DFT results

## amorphous InGaZnO4 of low density (4.75 g/cm³), O atom (bonded to 2 In, 1 Ga and 1 Zn at 1.90 to 2.42 Å), defect-free, quenched sample 5
r2SCAN with semicore states results
remark: such values missed their lab check; a learned potential made the glass
nuclear quadrupole coupling constant C_Q of ¹⁷O: -3.12 MHz